Computed values

Task: estimate the PBE+D3(BJ) result for AlBN2 (P-6m2) (remark: doubtful).
Answer: lattice constant c 6.827 Å

Q: What does GGA-PBEsol give for Sr2TiMoO6 (No. 87) (-1% biaxial strain in the (110) plane)?
A: The lattice constant c is 7.764 Å, the density is 5.804 g/cm³, the mean distance to the nearest neighbour is 2.099 Å, the shortest distance from Mo to its first shell of neighbours is 1.946 Å, the longest distance from Mo to its first shell of neighbours is 1.971 Å and the strain normal to the (110) plane is 0.549 %.